Computed values

monoclinic TiCoInSe3 (space group P2_1/m), neutral In self-interstitial, 36-atom supercell | r²SCAN | density of states within about 0.4 eV of the Fermi level 0.293 states/eV per atom | spin polarisation near the Fermi level -23.36 % | net spin moment of the cell 9.153 μB | largest spin moment on one atom 1.610 μB
TiPt2SSe5 (space group P3m1), I substituting for S, 1 in 4 | MS1 | density of states within about 0.4 eV of the Fermi level 0.333 states/eV per atom
(001) cubic TiAs surface (space group P2_13), slab thickness = 5.0 Å | r2SCAN+SOC | density of states within about 0.4 eV of the Fermi level 0.612 states/eV per atom
monoclinic InAu4Sb (space group P2/c), neutral antisite In on the Au sublattice (site 2 of 2), 24-atom supercell | GGA-PBEsol | density of states within about 0.4 eV of the Fermi level 0.357 states/eV per atom
cubic AlAu2Zr (space group Fm-3m), Hf substituting for Zr, 1 out of 8 | BLYP | density of states within about 0.4 eV of the Fermi level 0.350 states/eV per atom
tetragonal Sn2InPt9 (space group P4/mmm) | GGA-PBEsol | density of states within about 0.4 eV of the Fermi level 0.447 states/eV per atom
cubic AlMoSr2O6 (space group Fm-3m), neutral Sr vacancy, 40-atom supercell | HSE | density of states within about 0.4 eV of the Fermi level 0.187 states/eV per atom | spin polarisation near the Fermi level 93.25 % | net spin moment of the cell 2 μB | largest spin moment on one atom 0.335 μB
Sc4AsBi3 (space group Cmmm) | GGA-PBEsol | density of states within about 0.4 eV of the Fermi level 0.270 states/eV per atom
AlB2-type MgB2, S substituting for B, 1 out of 48 | LDA | density of states within about 0.4 eV of the Fermi level 0.211 states/eV per atom
monoclinic Cu3Pt4W (space group C2/m), neutral antisite Cu on the Pt sublattice, 32-atom supercell | v2-sregTM | density of states within about 0.4 eV of the Fermi level 0.567 states/eV per atom
Sc4RuCu2Ga (space group R-3m), Si substituting for Ga, 1 in 4 | r2SCAN+SOC | density of states within about 0.4 eV of the Fermi level 0.563 states/eV per atom
monoclinic In2PdPt2Zr3Mg (space group Cm), neutral antisite In on the Zr sublattice (13-fold site), 27-atom supercell | HSE | density of states within about 0.4 eV of the Fermi level 0.369 states/eV per atom